Simulation summary

Task: estimate the r2SCAN result for GeSiTe3 (#2).
Answer: formation energy -0.07 eV per atom

Q: What does r2SCAN give for LaAgSe2 (#14)?
A: The formation energy is -1.53 eV per atom.

Q: What does r2SCAN give for AgSn2Te3 (#164)?
A: The formation energy is -0.21 eV per atom.

Task: estimate the r2SCAN result for SrIr2GaSi (#129).
Answer: formation energy -0.83 eV per atom

Task: estimate the r2SCAN+rVV10 result for La4Te3S (#166).
Answer: formation energy -1.98 eV per atom

Task: estimate the r2SCAN result for face-centered cubic Au.
Answer: formation energy 0.00 eV per atom

Q: What does r2SCAN give for CaBr4 (#2)?
A: The formation energy is -1.37 eV per atom.

Task: estimate the r2SCAN+rVV10 result for LaPd3Se4 (#223).
Answer: formation energy -0.99 eV per atom